Calculated properties

Calculations on a Ga atom (neighbours O at 1.83, 1.84, 1.86 and 1.86 Å; nearest metal Ga at 2.93 Å; 4.06 Å from the defect) at an O vacancy (charge +1; the missing O was bonded to 3 Ga; nearest metals Ga at 1.9 Å, Ga at 2.4 Å, Ga at 3.0 Å, Ga at 3.2 Å and Ga at 3.7 Å) in a-Ga2O3 with DFT (r2SCAN) (remark: not checked against measurements; a learned potential made the glass; this method's Ga and In couplings were 30 to 70% too small in two measured radicals; the isotropic part lacks core polarization; this form is never the stable one in HSE06) yield an isotropic ⁶⁹Ga hyperfine coupling of 49.3 MHz, a principal ⁶⁹Ga hyperfine value (smallest in size) of 46.5 MHz, a principal ⁶⁹Ga hyperfine value (middle in size) of 47.4 MHz and a principal ⁶⁹Ga hyperfine value (largest in size) of 54.1 MHz. With DFT (r2SCAN), we obtain for a Ga atom (neighbours O at 1.78, 1.80 and 1.81 Å; nearest metal Ga at 2.58 Å; 1.83 Å from the defect) at an O vacancy (charge +1; the missing O was bonded to 3 Ga; nearest metals Ga at 1.8 Å, Ga at 2.0 Å, Ga at 2.4 Å, Ga at 2.8 Å and Zn at 3.4 Å) in amorphous InGaZnO4 generated with a cooling rate of 3 K/ps (remark: not checked against measurements; a learned potential made the glass; this method's Ga and In couplings were 30 to 70% too small in two measured radicals; the isotropic part lacks core polarization; this form is never the stable one in HSE06) an isotropic ⁶⁹Ga hyperfine coupling of 148 MHz, a principal ⁶⁹Ga hyperfine value (smallest in size) of 98.0 MHz, a principal ⁶⁹Ga hyperfine value (middle in size) of 108 MHz and a principal ⁶⁹Ga hyperfine value (largest in size) of 239 MHz. With DFT (r2SCAN), we obtain for a Ga atom (neighbours O at 1.83, 1.84 and 1.88 Å; nearest metal Ga at 2.78 Å; 1.69 Å from the defect) with the most spin in its sphere at an O vacancy (charge +1; the missing O was bonded to 2 Ga and 1 Zn; nearest metals Ga at 1.7 Å, Ga at 1.8 Å, Zn at 2.6 Å, Zn at 3.2 Å and Ga at 3.3 Å) in a-InGaZnO (In:Ga:Zn = 1:3:6) (remark: not checked against measurements; a learned potential made the glass; this method's Ga and In couplings were 30 to 70% too small in two measured radicals; the isotropic part lacks core polarization; this form is never the stable one in HSE06) an isotropic ⁶⁹Ga hyperfine coupling of 803 MHz, a principal ⁶⁹Ga hyperfine value (smallest in size) of 744 MHz, a principal ⁶⁹Ga hyperfine value (middle in size) of 746 MHz and a principal ⁶⁹Ga hyperfine value (largest in size) of 919 MHz. Calculations on a Ga atom (neighbours O at 1.81, 1.84, 1.86 and 1.86 Å; nearest metal Zn at 3.12 Å; 4.67 Å from the defect) at an O vacancy (charge +1; the missing O was bonded to 2 Ga and 1 Zn; nearest metals Zn at 1.6 Å, Ga at 1.7 Å, Ga at 3.1 Å, Ga at 3.3 Å and Ga at 3.3 Å) in a-Ga-Zn-O (cation ratio Ga:Zn = 2:1) with HSE06 on r2SCAN geometries (remark: not checked against measurements; a learned potential made the glass; this method's Ga and In couplings were 30 to 70% too small in two measured radicals; the isotropic part lacks core polarization; this form is never the stable one in HSE06) yield an isotropic ⁶⁹Ga hyperfine coupling of 39.5 MHz, a principal ⁶⁹Ga hyperfine value (smallest in size) of 37.9 MHz, a principal ⁶⁹Ga hyperfine value (middle in size) of 38.2 MHz and a principal ⁶⁹Ga hyperfine value (largest in size) of 42.4 MHz. Calculations on a Ga atom (neighbours O at 1.83, 1.85, 1.89 and 1.92 Å; nearest metal Zn at 2.93 Å; 4.14 Å from the defect) at an O vacancy (charge +1; the missing O was bonded to 1 Ga and 2 Zn; nearest metals Zn at 1.7 Å, Ga at 1.9 Å, Zn at 2.1 Å, Ga at 3.1 Å and Ga at 3.4 Å) in a-Ga-Zn-O (cation ratio Ga:Zn = 1:1) with DFT (r2SCAN) (remark: not checked against measurements; a learned potential made the glass; this method's Ga and In couplings were 30 to 70% too small in two measured radicals; the isotropic part lacks core polarization; this form is never the stable one in HSE06) yield an isotropic ⁶⁹Ga hyperfine coupling of 52.4 MHz, a principal ⁶⁹Ga hyperfine value (smallest in size) of 50.1 MHz, a principal ⁶⁹Ga hyperfine value (middle in size) of 50.3 MHz and a principal ⁶⁹Ga hyperfine value (largest in size) of 56.9 MHz. With DFT (r2SCAN), we obtain for a Ga atom (neighbours O at 1.82, 1.88 and 1.90 Å; H at 1.55 Å; nearest metal Ga at 2.96 Å; 1.55 Å from the defect) at an O vacancy holding one H (charge 0; as H on metal; the missing O was bonded to 3 Ga; nearest metals Ga at 1.7 Å, Ga at 1.8 Å, Ga at 2.0 Å, Ga at 3.2 Å and Ga at 3.5 Å) in a-Ga-Zn-O (cation ratio Ga:Zn = 5:1) (remark: not checked against measurements; a learned potential made the glass; this method's Ga and In couplings were 30 to 70% too small in two measured radicals; the isotropic part lacks core polarization; this form is never the stable one in HSE06) an isotropic ⁶⁹Ga hyperfine coupling of 135 MHz, a principal ⁶⁹Ga hyperfine value (smallest in size) of 117 MHz, a principal ⁶⁹Ga hyperfine value (middle in size) of 122 MHz and a principal ⁶⁹Ga hyperfine value (largest in size) of 166 MHz. With LAK on r2SCAN geometries, we obtain for a Ga atom (neighbours O at 1.88, 1.90, 1.97, 1.98 and 2.04 Å; nearest metal Ga at 2.89 Å; 2.86 Å from the defect) at interstitial H (charge 0; as H on metal; nearest metals Ga at 2.2 Å, Ga at 2.9 Å, In at 3.1 Å, Ga at 3.3 Å and Ga at 3.3 Å) in amorphous In-Ga oxide (In:Ga = 1:5) (remark: a learned potential made the glass; the structure isn't a minimum in HSE06; the isotropic part lacks core polarization; this form is never the stable one in HSE06) an isotropic ⁶⁹Ga hyperfine coupling of -12.8 MHz, a principal ⁶⁹Ga hyperfine value (smallest in size) of -12.0 MHz, a principal ⁶⁹Ga hyperfine value (middle in size) of -13.0 MHz and a principal ⁶⁹Ga hyperfine value (largest in size) of -13.3 MHz. With HSE06 on r2SCAN geometries, we obtain for a Ga atom (neighbours O at 1.86, 1.95, 2.04 and 2.20 Å; nearest metal In at 2.90 Å; 1.87 Å from the defect) with the most spin in its sphere at an O vacancy holding one H (charge 0; as H on metal; the missing O was bonded to 2 In and 1 Ga; nearest metals In at 1.8 Å, Ga at 1.9 Å, In at 2.4 Å, Ga at 3.2 Å and Ga at 3.3 Å) in a-In-Ga-O (cation ratio In:Ga = 1:2) (remark: not checked against measurements; a learned potential made the glass; it may ionize in a larger cell; this method's Ga and In couplings were 30 to 70% too small in two measured radicals; the isotropic part lacks core polarization; this form is never the stable one in HSE06) an isotropic ⁶⁹Ga hyperfine coupling of 2625 MHz, a principal ⁶⁹Ga hyperfine value (smallest in size) of 2570 MHz, a principal ⁶⁹Ga hyperfine value (middle in size) of 2571 MHz and a principal ⁶⁹Ga hyperfine value (largest in size) of 2734 MHz. Calculations on the metal with the most spin at an O vacancy (charge +1) in a-InGaZnO (In:Ga:Zn = 1:4:1) with LAK on r2SCAN geometries (remark: not checked against measurements; a learned potential made the glass; the isotropic part lacks core polarization; such forms are almost never the stable ones; some sites may ionize in a larger cell) yield an isotropic ⁶⁹Ga hyperfine coupling (mean over 23 sites where that is Ga) of 1914 MHz, an isotropic ⁶⁹Ga hyperfine coupling (lowest of 23 sites where that is Ga) of 902 MHz, an isotropic ⁶⁹Ga hyperfine coupling (highest of 23 sites where that is Ga) of 3574 MHz, a scatter (1σ) of the isotropic ⁶⁹Ga hyperfine coupling (over 23 sites where that is Ga) of 719 MHz, an isotropic ⁶⁹Ga hyperfine coupling (mean over the 19 sites where it's bonded to 3 O) of 1880 MHz and an isotropic ⁶⁹Ga hyperfine coupling (mean over the 4 sites where it's bonded to 4 O) of 2076 MHz. With HSE06 on r2SCAN geometries, we obtain for a Ga atom (neighbours O at 1.84, 1.88, 1.90 and 2.08 Å; nearest metal Ga at 2.85 Å; 2.0 Å from the defect) at an O vacancy (charge +1; the missing O was bonded to 1 In and 2 Ga; nearest metals Ga at 1.7 Å, Ga at 2.0 Å, In at 2.3 Å, In at 3.5 Å and In at 3.5 Å) in a-In-Ga-O (cation ratio In:Ga = 1:1) (remark: not checked against measurements; a learned potential made the glass; this method's Ga and In couplings were 30 to 70% too small in two measured radicals; the isotropic part lacks core polarization; this form is never the stable one in HSE06) an isotropic ⁶⁹Ga hyperfine coupling of 785 MHz, a principal ⁶⁹Ga hyperfine value (smallest in size) of 748 MHz, a principal ⁶⁹Ga hyperfine value (middle in size) of 750 MHz and a principal ⁶⁹Ga hyperfine value (largest in size) of 855 MHz. Calculations on a Ga atom (neighbours O at 1.82, 1.87 and 1.94 Å; nearest metal Zn at 2.80 Å; 2.2 Å from the defect) with the most spin in its sphere at an O vacancy (charge +1; the missing O was bonded to 1 In and 2 Ga; nearest metals In at 2.1 Å, Ga at 2.2 Å, Ga at 2.4 Å, Ga at 3.2 Å and In at 3.8 Å) in a-InGaZnO (In:Ga:Zn = 3:2:1) with DFT (r2SCAN) (remark: not checked against measurements; a learned potential made the glass; this method's Ga and In couplings were 30 to 70% too small in two measured radicals; the isotropic part lacks core polarization; this form is never the stable one in HSE06) yield an isotropic ⁶⁹Ga hyperfine coupling of 3140 MHz, a principal ⁶⁹Ga hyperfine value (smallest in size) of 3063 MHz, a principal ⁶⁹Ga hyperfine value (middle in size) of 3064 MHz and a principal ⁶⁹Ga hyperfine value (largest in size) of 3295 MHz.